First-principles data

We ran DFT (r2SCAN) on the chlorine-oxygen complex with each atom occupying its own iridium vacancy in an off-centre position in cubic Ir [Fm$\bar{3}$m] (108-site cell, pair separation 2.48 Å (lattice sites 2.72 Å apart), no host neighbours in common, CN(Cl–Ir) = 3, CN(O–Ir) = 3) and found that its d_min(O-Ir) is 1.96 angstrom and its offset Δr(O) from the lattice site is 1.28 angstrom.